At the r²SCAN+D3 level, BiAlB2O6 [C2] shows a theoretical band gap of 4.6 eV.